Computed values

trigonal iron gallium aluminum telluride Fe2GaAl2Te2 (space group P-3m1, No. 164), double counting: fixed, bands: r2scan, kelvin: 600, wavelength: 5000 / r²SCAN+DMFT at 600 K with no U on the anions and a fixed double counting / energy gap of the paramagnetic phase in the DMFT optical-response calculation 0.0 eV / reflectivity at 5000 nm (DMFT) 67 % / absorption coefficient at a wavelength of 5000 nm from dynamical mean-field theory 15.4 per μm / conductivity spectral weight from 0 to 0.5 eV in DMFT, normalised to its band-theory value 54 % / DMFT solar absorptance of a flat surface 67 % / DMFT-calculated visible light transmission (VLT) through a 10 nm metal layer 54 %
D019 Fe3Sn, double counting: fixed, bands: r2scan, kelvin: 600, wavelength: 5000 / r²SCAN+DMFT at 600 K with a fixed double counting / energy gap of the paramagnetic phase in the DMFT optical-response calculation 0.0 eV / reflectivity at 5000 nm (DMFT) 83 % / absorption coefficient at a wavelength of 5000 nm from dynamical mean-field theory 27.2 per μm / conductivity spectral weight from 0 to 0.5 eV in DMFT, normalised to its band-theory value 63 % / DMFT solar absorptance of a flat surface 41 % / DMFT-calculated visible light transmission (VLT) through a 10 nm metal layer 25 %
tetragonal lithium iron cobalt arsenide Li2FeCoAs2 (space group P-4m2, No. 115), double counting: fixed, bands: r2scan, kelvin: 600, wavelength: 5000 / r²SCAN+DMFT at 600 K with no U on the anions and a fixed double counting / energy gap of the paramagnetic phase in the DMFT optical-response calculation 0.0 eV / reflectivity at 5000 nm (DMFT) 76 % / absorption coefficient at a wavelength of 5000 nm from dynamical mean-field theory 18.3 per μm / conductivity spectral weight from 0 to 0.5 eV in DMFT, normalised to its band-theory value 93 % / DMFT solar absorptance of a flat surface 53 % / DMFT-calculated visible light transmission (VLT) through a 10 nm metal layer 43 %
TiNbO4 (space group I41md), double counting: following, bands: r2scan, kelvin: 600, wavelength: 5000 / r²SCAN+DMFT at 600 K with no U on the anions / energy gap of the paramagnetic phase in the DMFT optical-response calculation 0.0 eV / reflectivity at 5000 nm (DMFT) 92 % / absorption coefficient at a wavelength of 5000 nm from dynamical mean-field theory 29.6 per μm / conductivity spectral weight from 0 to 0.5 eV in DMFT, normalised to its band-theory value 79 % / DMFT solar absorptance of a flat surface 68 % / DMFT-calculated visible light transmission (VLT) through a 10 nm metal layer 92 %
defect pyrochlore CsW2O6, double counting: following, kelvin: 600, wavelength: 633 / r²SCAN+DMFT at 600 K with no U on the anions / energy gap of the paramagnetic phase in the DMFT optical-response calculation 0.0 eV / reflectivity at 633 nm (DMFT) 8 % / absorption coefficient at a wavelength of 633 nm from dynamical mean-field theory 7.5 per μm / conductivity spectral weight from 0 to 0.5 eV in DMFT, normalised to its band-theory value 82 % / DMFT-calculated solar-weighted absorptance of the optically smooth metal 81 % / DMFT-calculated visible light transmission (VLT) through a 10 nm metal layer 90 %
KCo2S2 (space group I4/mmm), double counting: fixed, bands: r2scan, kelvin: 600, wavelength: 5000 / r²SCAN+DMFT at 600 K with no U on the anions and a fixed double counting / energy gap of the paramagnetic phase in the DMFT optical-response calculation 0.0 eV / reflectivity at 5000 nm (DMFT) 83 % / absorption coefficient at a wavelength of 5000 nm from dynamical mean-field theory 21.6 per μm / conductivity spectral weight from 0 to 0.5 eV in DMFT, normalised to its band-theory value 87 % / DMFT solar absorptance of a flat surface 61 % / DMFT-calculated visible light transmission (VLT) through a 10 nm metal layer 78 %
Hf2Ti5N9 (space group C2/m), double counting: following, bands: r2scan, kelvin: 600, wavelength: 5000 / r²SCAN+DMFT at 600 K with no U on the anions / energy gap of the paramagnetic phase in the DMFT optical-response calculation 0.0 eV / reflectivity at 5000 nm (DMFT) 70 % / absorption coefficient at a wavelength of 5000 nm from dynamical mean-field theory 20.9 per μm / conductivity spectral weight from 0 to 0.5 eV in DMFT, normalised to its band-theory value 97 % / DMFT solar absorptance of a flat surface 68 % / DMFT-calculated visible light transmission (VLT) through a 10 nm metal layer 59 %
orthorhombic rhenium iridium boride Re2IrB6 (space group Cmcm, No. 63), double counting: fixed, kelvin: 600, wavelength: 633 / r²SCAN+DMFT at 600 K with a fixed double counting / energy gap of the paramagnetic phase in the DMFT optical-response calculation 0.0 eV / reflectivity at 633 nm (DMFT) 45 % / absorption coefficient at a wavelength of 633 nm from dynamical mean-field theory 46.1 per μm / conductivity spectral weight from 0 to 0.5 eV in DMFT, normalised to its band-theory value 96 % / DMFT-calculated solar-weighted absorptance of the optically smooth metal 51 % / DMFT-calculated visible light transmission (VLT) through a 10 nm metal layer 25 %